{"compound": "δ-Pd2Al3", "system": "(11-20)-oriented surface, 6.3 Å thick layer", "method": "optPBE-vdW", "work function [eV]": 4.7}
{"compound": "tetragonal Ba2Al7Ge", "space_group": "P-4m2", "system": "neutral point defect V(Ge), 40 atoms per supercell, pure elements as reference", "method": "r2SCAN+SOC", "energy of formation [eV]": 1.1}
{"compound": "double perovskite Ba2MgTeO6", "system": "vanadium on the tellurium site, substituted fraction x = 1/4", "method": "DFT-PBEsol", "calculated largest energy gap near the Fermi level [eV]": 2.304, "calculated electronic gap between occupied and empty levels [eV]": 0.000}
{"compound": "tetragonal ScTi3As2", "space_group": "I4mm", "system": "neutral point defect As(Ti) (5-fold site), calculated in a cell of 30 atoms", "method": "DFT-PBEsol", "average DOS within approximately ±0.4 eV of the Fermi level [states/eV per atom]": 0.833}
{"compound": "triclinic CuTe2Se2", "space_group": "P-1", "system": "neutral point defect Se(Te), calculated in a cell of 30 atoms", "method": "DFT-PBEsol", "average DOS within approximately ±0.4 eV of the Fermi level [states/eV per atom]": 0.409}
{"compound": "tetragonal CaGa2SiN4", "space_group": "I-42m", "system": "(100)-oriented surface, 9.8 Å thick layer", "method": "DFT-PBEsol", "specific surface energy [J/m^2]": 2.2}
{"compound": "tetragonal LaIrSbO", "space_group": "P4/nmm", "method": "vdW-DF-C09", "remark": "doubtful: it includes the strain energy of another functional's geometry", "formation enthalpy [eV atom⁻¹]": -1.8}
{"compound": "monoclinic MgBiS2Br", "space_group": "C2/m", "method": "DFT-PBEsol", "compression modulus [GPa]": 44}
{"compound": "monoclinic Ca5Au2", "space_group": "C2/c", "system": "(001)-oriented surface, 3.8 Å thick layer", "method": "DFT-PBEsol", "calculated band gap Eg [eV]": 0.0}
{"compound": "monoclinic Ga4TaNb3O16", "space_group": "C2", "method": "DFT-PBEsol", "formation enthalpy [eV atom⁻¹]": -2.5}
{"compound": "ThCr2Si2-type ErFe2Ge2", "space_group": "I4/mmm", "system": "(100) surface, 3.9 Å film", "method": "DFT-PBEsol", "average nearest-neighbor distance ⟨dNN⟩ [Å]": 2.453, "z_max − z_min of the slab's atomic positions [Å]": 2.764, "separation of the closest pair of atoms [Å]": 2.376}
{"compound": "anti-NiAs-type NbN", "system": "point defect Lu(Nb), substituted fraction x = 1/18", "method": "AM05", "average DOS within approximately ±0.4 eV of the Fermi level [states/eV per atom]": 0.276}
{"compound": "orthorhombic YB2C", "space_group": "Pbam", "system": "point defect S(B) (next to 1 B and 2 C), substituted fraction x = 1/16", "method": "DFT-r2SCAN", "average DOS within approximately ±0.4 eV of the Fermi level [states/eV per atom]": 0.210}
{"compound": "triclinic SrP4", "space_group": "P-1", "system": "point defect Ca(Sr), substituted fraction x = 1/6", "method": "TM", "remark": "doubtful: it includes the strain energy of another functional's geometry", "substitution energy [eV]": -0.1}
{"compound": "CrAsS4", "space_group": "C2/m", "method": "r2SCAN+rVV10", "ρ_calc [g/cm³]": 3.364, "average nearest-neighbor distance ⟨dNN⟩ [Å]": 2.215, "cell parameter a [Å]": 11.29, "unit-cell parameter b [Å]": 7.264, "c lattice constant [Å]": 6.144, "β angle of the conventional unit cell [°]": 90.91}
{"compound": "tetragonal SrHfPd2", "space_group": "P4/mmm", "system": "(110)-oriented surface, 4.8 Å thick layer", "method": "DFT-r2SCAN", "work function [eV]": 2.8}
{"compound": "orthorhombic TiNb2Ge", "space_group": "Cmcm", "method": "PET-MAD-S 1.6 (machine-learned potential)", "volume per atom [A^3/atom]": 17}
{"compound": "Sc3Ga3Al2N8", "space_group": "Cmm2", "system": "neutral Ga vacancy (site 2 of 2), 32-atom cell, from the pure elements", "method": "DFT (LDA)", "remark": "doubtful: it includes the strain energy of another functional's geometry", "energy of formation [eV]": 7.7}
{"compound": "BaV2O6", "space_group": "C2/m", "system": "(010) surface, 3.7 Å film", "method": "DFT-PBEsol", "average nearest-neighbor distance ⟨dNN⟩ [Å]": 1.777, "z_max − z_min of the slab's atomic positions [Å]": 2.307, "separation of the closest pair of atoms [Å]": 1.650}
{"compound": "V4Ru4Ir5", "space_group": "I4/m", "system": "(100) surface, 9.7 Å film", "method": "DFT-r2SCAN", "average DOS within approximately ±0.2 eV of the Fermi level [states/eV per atom]": 0.943}
{"compound": "tetragonal Zr5Co2Ga", "space_group": "I4/mcm", "system": "point defect Al(Ga), substituted fraction x = 1/4", "method": "MS-PBEl", "average DOS within approximately ±0.4 eV of the Fermi level [states/eV per atom]": 1.128}
{"compound": "triclinic Tl5In3Zr2Te8", "space_group": "P1", "method": "MACE-MPA-0 (machine-learned potential)", "compression modulus [GPa]": 12}
{"compound": "NaLaS2O8", "space_group": "P-1", "method": "DFT-PBEsol", "cell parameter a [Å]": 6.420, "unit-cell parameter b [Å]": 6.739, "c lattice constant [Å]": 7.087}
{"compound": "MoRh6Sn", "space_group": "P4/mmm", "system": "Bi substituting for Sn, 1 in 4", "method": "r2SCAN+SOC", "average DOS within approximately ±0.4 eV of the Fermi level [states/eV per atom]": 0.664}
{"compound": "orthorhombic Ti2Ta2Zn", "space_group": "Fmmm", "system": "(100)-oriented surface, 6.9 Å thick layer", "method": "DFT-PBEsol", "specific surface energy [J/m^2]": 2.3}
{"compound": "trigonal MgLaNi2P2", "space_group": "P-3m1", "method": "N12", "average DOS within approximately ±0.2 eV of the Fermi level [states/eV per atom]": 0.497}
{"compound": "trigonal PdF3", "space_group": "P321", "system": "(10-10)-oriented surface, 6.3 Å thick layer", "method": "DFT (LDA)", "remark": "doubtful: it includes the strain energy of another functional's geometry", "specific surface energy [J/m^2]": 0.5}
{"compound": "Ba2CuO3", "space_group": "Immm", "system": "Bi substituting for Cu, 1 in 5", "method": "BEEF-vdW", "remark": "doubtful: the average over energy may be far from the value at the Fermi level itself, and can even change the other way", "average DOS within approximately ±0.4 eV of the Fermi level [states/eV per atom]": 0.150}
{"compound": "tetragonal SrCuPtGe2", "space_group": "I-4m2", "system": "point defect Bi(Ge), substituted fraction x = 1/10", "method": "BEEF-vdW", "substitution energy [eV]": 0.2}
{"compound": "orthorhombic MnWO4", "space_group": "Cmcm", "system": "neutral point defect V(O) (3-fold site), calculated in a cell of 36 atoms", "method": "r2SCAN+rVV10", "remark": "not the ground state", "net μ_spin per cell [μ_B]": 30, "maximum local spin moment [μ_B]": 4.317}
{"compound": "tetragonal CaAl4", "space_group": "I4/mmm", "system": "(100)-oriented surface, 8.6 Å thick layer", "method": "DFT-PBEsol", "work function [eV]": 4.0}
{"compound": "cubic MgHfNi4", "space_group": "F-43m", "system": "neutral point defect Hf(Mg), calculated in a cell of 24 atoms", "method": "HISS", "average DOS within approximately ±0.4 eV of the Fermi level [states/eV per atom]": 0.475}